Simulation summary

| formula | functional | In-F distance to the leaving ligand in the reactant [Å] | total Wiberg-Mayer bond order to the leaving ligand | relaxed force constant of the bond that breaks [N/m] | Bader charge on the leaving ligand in the reactant [e] | electronic dissociation energy to unrelaxed fragments [kJ/mol] |
|---|---|---|---|---|---|---|
| gas-phase reaction InF → In + F | PBE0-D3(BJ) | 1.995 | 0.65 | 265 | -0.78 | 527 |